HfZrO4 (Pc), W on Hf's site next to a vacancy of Hf, an ordered alloy | r2SCAN (remark: the host may rearrange around W_Hf–v_Hf(+1); W_Hf–v_Hf can rearrange into a lower defect; a level of W_Hf–v_Hf may be missing) | transition level (1+/2-) above E_v 0.84 eV
LaMg3Bi3 (R-3, rhombohedral), Li(Mg) defect | HSE06 | acceptor level (0/1-) above E_v 0.01 eV | acceptor level (0/1-) below E_c 1.03 eV